Q: What does PET-OMat-S (machine-learned potential) give for Hf3Al5B (R32)?
A: The Debye temperature from elastic constants is 359.5 K.